DFT results

Q: What does B2GP-PLYP-D3(BJ)//ωB97X-D3(BJ) give for the gas-phase dissociative ionization e⁻ + InMe2Cl → InMe2 + Cl⁺ + 2 e⁻ (remark: not checked against measurements)?
A: The thermochemical onset at 0 K is 17.18 eV.

Q: What does HSE06 give for MgZn2-type BaMg2 (crystal structure from r2SCAN)?
A: The resistivity–mean free path product for transport along a, constant-λ approximation is 18.3 ×10⁻¹⁶ Ω m², the (ρ₀λ)_c, constant mean free path is 54.2 ×10⁻¹⁶ Ω m² and the ρ×λ figure of merit (constant mean free path, from the isotropic average of the conductivity tensor) is 23.5 ×10⁻¹⁶ Ω m².

Q: What does PBE0-D3(BJ) give for gaseous InCl2(StBu)?
A: The dipole moment is 3.84 D, the highest occupied molecular orbital eigenvalue, ε_HOMO is -7.55 eV, the theoretical E_LUMO − E_HOMO is 5.37 eV, the zero-point vibrational energy is 330.5 kJ/mol, the entropy at 298 K and standard pressure is 460 J/(mol K) and the harmonic vibrational frequency of the most intense IR band is 1183 cm-1.

Task: estimate the transition-state theory with Eckart tunneling on ωB97M-V//ωB97X-D3(BJ) result for the gas-phase reaction Mo(CO)5 + cyclo[NHSiH2NHSiH2] → MoH(cyclo[NSiH2NHSiH2])(CO)5 (second reactant: a molecular model of a silazane ring of two Si; surface modeled: silicon nitride) (remark: not checked against measurements; a structure keeps a stray imaginary mode).
Answer: log10 of the high-pressure-limit rate constant (cm³ molecule⁻¹ s⁻¹) at 100 °C -25.6, log10 of the high-pressure-limit rate constant (cm³ molecule⁻¹ s⁻¹) at 200 °C -23.3, log10 of the high-pressure-limit rate constant (cm³ molecule⁻¹ s⁻¹) at 300 °C -21.8 and log10 of the high-pressure-limit rate constant (cm³ molecule⁻¹ s⁻¹) at 400 °C -20.7

Task: estimate the r2SCAN with HSE06 band edges result for P substituting for Hf in hafnon (HfSiO4) (remark: the host's gap may be too narrow; this method missed its lab check).
Answer: (+1/−1) level relative to the valence band maximum 2.68 eV, (+1/−1) level's depth below the conduction band minimum 4.56 eV, (−1/−2) level relative to the valence band maximum 6.07 eV, (−1/−2) level's depth below the conduction band minimum 1.18 eV, (−2/−3) level relative to the valence band maximum 6.35 eV and (−2/−3) level's depth below the conduction band minimum 0.89 eV

Q: What does RPBE-D3//r2SCAN+rVV10 give for SiH(NMe2)3 adsorbed on bare Cu2O(111) (coverage 0.81 × 10¹⁴ cm⁻², molecular state) (remark: not checked against measurements; at best metastable, as a reacted form is lower in r2SCAN+rVV10)?
A: The energy of adsorption, negative when adsorption is favorable is -1.90 eV.

Task: estimate the transition-state theory on r2SCAN+rVV10 result for the etch step (*Si)3SiBr + HF(g) → (*Si)2SiBrF + *SiH (HF breaking the Si-Si back bond) on H-covered Si(111) with one adatom bound to each topmost Si (1.15 nm² surface cell) (remark: this method missed its lab check on barriers; other bonds change too).
Answer: log10 of the rate of passage through the TS in s⁻¹ per free site from the gas-phase reactant at 1 Torr and 25 °C -26.4, log10 of the rate of passage through the TS in s⁻¹ per free site from the gas-phase reactant at 1 Torr and 250 °C -13.9, log10 of the rate of passage through the TS in s⁻¹ per free site from the gas-phase reactant at 1 Torr and 600 °C -7.2, common logarithm of the rate coefficient in s⁻¹ for crossing the barrier from the adsorbed state at 25 °C -20.7 and common logarithm of the rate coefficient in s⁻¹ for crossing the barrier from the adsorbed state at 250 °C -6.9

Q: What does r2SCAN+rVV10 give for rutile-phase TiO2 containing 1 Al in place of Ti and 1 F in place of O per 8 formula units (epitaxial (110) film at a biaxial strain of 0%, most stable of the arrangements tested, Cm phase) (remark: not checked against measurements)?
A: The fraction of O character at the top of the valence band is 0.96, the proportion of the conduction band edge derived from titanium states is 0.93 and the proportion of the conduction band edge derived from oxygen states is 0.06.

Q: What does HSE06-D3(BJ)//r2SCAN+rVV10 give for the reaction OctPO3H2 → C8H18O3P* + H* (by O-H scission; OctPO3H2 = octylphosphonic acid) on amorphous Al2O3 with 7.2 OH/nm² (2.22 nm² supercell) (remark: r2SCAN+rVV10 missed its lab check on barriers; one patch of a glass that a learned potential made; other bonds change too; the slab has a lower form)?
A: The ΔE‡ relative to the separated reactants is -2.25 eV.

Q: What does r2SCAN-D4//ωB97X-D3(BJ) give for the appearance of H⁺ from gaseous GaHBr under electron impact (co-products: GaBr + 2 e⁻) (remark: not checked against measurements)?
A: The thermochemical onset at 0 K is 14.75 eV.

Task: estimate the optB88-vdW//r2SCAN+rVV10 result for a full inhibitor layer of hexanethiol (bound by HexSH → C6H13S* + H*, opening a bond of the surface) on a-Si3N4 slab terminated by NH2 (4.3 nm⁻²) and NH (4.3 nm⁻²) (A = 1.16 nm², θ = 2.6 molecules nm⁻²) (remark: r2SCAN+rVV10 missed its lab check on layers' densities and losses; one patch of a glass that a learned potential made; sensitive to the site; the slab has a lower form; this layer may not form).
Answer: mean reaction energy per molecule -1.26 eV and re-adsorption reaction energy of the least strongly bound molecule -0.84 eV

Q: What does rev-vdW-DF2//r2SCAN+rVV10 give for the etch step (*O)SiF3 + PF5(g) → *OPF4 + SiF4(g) (PF5 breaking the last Si-O back bond; once the site has reacted with 2 HF) on amorphous SiO2 with a surface OH density of 4.1 nm⁻² (Si site, reactant r(Si-F) = 1.56, 1.57, 1.57 Å and r(Si-O) = 1.60 Å, rupture of the 1.60 Å bond, A_cell = 1.45 nm²) (remark: not checked against measurements; one patch of a glass that a learned potential made; one site of one small amorphous model; the surface is metastable, as it has a lower form)?
A: The E_ads of the reactant (negative if bound) is -0.35 eV, the ΔE (separated reactants → separated products) is 0.07 eV, the net energy change from separated reactants to separated products at the best site located is -0.17 eV and the energy of reaction from infinitely separated reactants to surface-bound products prior to desorption is -0.13 eV.

Task: estimate the HSE06 result for polar orthorhombic (Pca21) ZrO2 with Lu on 12.5% of the cation sites and Nb on 12.5% of the cation sites (stress-free, one quasi-random Zr24Lu4Nb4O64 cell, single domain, axis 1 the long one and 3 along the polarization as counted from fluorite) (remark: not checked against measurements).
Answer: piezoelectric strain constant d33 -2.2 pm/V, piezoelectric strain constant d31 -9.9 pm/V, piezoelectric strain constant d32 -2.9 pm/V, piezoelectric strain constant d15 -6.7 pm/V, piezoelectric strain constant d24 8.4 pm/V and film piezoelectric modulus d33,f under substrate clamping, along c -4.90 pm/V

Q: What does rev-vdW-DF2 give for the band of the up-and-down vibration of H bonded to three Ru (one mode per cell) at the reacting site after the step H2O → OH* + H* (H2O dissociates at a bond to H) on Ru(0001) with no preadsorbed species (cell area 1.0 nm²) (remark: such values missed their lab check in r2SCAN+rVV10; the product may have lower forms)?
A: The wave number (harmonic) is 1120 cm-1.

Q: What does rev-vdW-DF2 give for BHI2(ads) on Mo(110) (remark: some starts fell apart, so it may be short-lived)?
A: The ZPE change on adsorption is 0 eV, the net atoms-in-molecules (AIM) charge of the adsorbate is -0.19 e, the work function shift on adsorption at 1 adsorbate per 1.12 nm² is -0.59 eV and the highest harmonic wavenumber of the adsorbate is 2633 cm-1.

Q: What does HSE06 give for Ag substituting for Ga in ZB GaAs (remark: a further charge may be stable)?
A: The maximum stable charge state is 0.00 e and the lowest stable charge state is -2 e.

Q: What does r2SCAN+rVV10//rev-vdW-DF2 give for adsorbed layer of B atoms on Ni(111) (surface cell area 0.85 nm²) (remark: not checked against measurements)?
A: The integral formation energy per adsorbate at 1.2 nm⁻², BH3(g)/H2(g) references is -0.78 eV and the integral formation energy per adsorbate at 23.6 nm⁻², BH3(g)/H2(g) references is -1.10 eV.

Q: What does PBEsol give for Ru substituting for Al in Al1 Ni1 (Pm-3m, #221) (remark: not checked against measurements)?
A: The relative formation energy of Ru (most stable site = 0) under extreme Ni-rich conditions, at which a native defect forms at no energy cost is 0.79 eV, the relative formation energy of Ru (most stable site = 0) under extreme Al-rich conditions, at which a native defect forms at no energy cost is 2.79 eV and the formation energy relative to the most stable Ru site, at the midpoint of the chemical potential range is 1.79 eV.

Q: What does r2SCAN ΔSCF on HSE06 geometries give for a Ga atom (bonded to 3 N at 2.02 to 2.06 Å and 1 Si at 2.62 Å; 1.6 Å from the defect's centre; 0.3 Å into the GaN from the interface at the Ga face (0001) of GaN) at an O vacancy (charge 0; 1.2 Å into the amorphous SiO2 from the interface at the Ga face (0001) of GaN) in a stack of GaN capped with SiO2 on its polar surfaces (remark: atoms' shifts narrowly missed their lab check; one small model of the interface)?
A: The ΔBE (Ga 2p, same atom, with defect minus without) is -0.18 eV.

Task: estimate the LAK on r2SCAN geometries result for an O atom (bonded to 2 In, 1 Ga and 1 Zn; 2.53 Å from the defect) at an O vacancy holding two H (charge 0; as two H on metals; the missing O was bonded to 2 In and 2 Zn; nearest metals Zn at 2.1 Å, In at 2.2 Å, Zn at 2.6 Å, In at 3.2 Å and Ga at 3.4 Å) in amorphous InGaZnO4 of low density (5.24 g/cm³) (remark: such values missed their lab check; a learned potential made the glass; includes a lasting rearrangement of the glass).
Answer: nuclear quadrupole coupling constant C_Q of ¹⁷O 0.80 MHz

Task: estimate the RPBE//rev-vdW-DF2 result for AlBr2 adsorbed on Al-terminated Al3Ti(110) (remark: the same calculation in rev-vdW-DF2 missed its lab check).
Answer: formation energy (reference species: Al(s), HBr(g), H2(g)) -2.96 eV

Q: What does r²SCAN give for the C-decorated interface (2.8 C/nm²) between two (110)-oriented C11b MoSi2 crystals (from bottom to top, no twist between close-packed directions) (remark: an idealized interface)?
A: The Bader charge of interlayer C, averaged over atoms is -1.84 e, the min. C-Si interatomic distance, d_min is 1.87 Å and the min. C-Mo interatomic distance, d_min is 2.07 Å.

Q: What does harmonic transition-state theory on rev-vdW-DF2 give for CH3N* → CH2N* + H* on W(110) (remark: this method missed its lab check on barriers)?
A: The log10 of the forward rate constant in s⁻¹ at 200 °C is 8.0, the log10 of the forward rate constant in s⁻¹ at 300 °C is 8.8, the log10 of the forward rate constant in s⁻¹ at 400 °C is 9.3 and the log10 of the reverse rate coefficient in s⁻¹ per surface site at 300 °C, for unit coverages of the reacting species is 6.8.

Task: estimate the r2SCAN on r2SCAN+rVV10 geometries result for an N atom (in C6H6N; bonded to H and C, and to Zn of the surface) of the adsorbed product of the step OH* + aniline → NHPh* + H2O on hydroxylated wurtzite ZnO(0001), with 5.6 bridging OH per nm² (coverage 0.92 per nm²) (remark: the slab has an unscreened polarization field; the product may have lower forms).
Answer: Bader atomic charge q(N) in the electronic ground state -1.34 e, final-state Bader charge of N, including the core-hole charge -1.24 e and adsorbate's uptake of Bader electrons in response to core ionisation (overstates the charge transfer) 0.22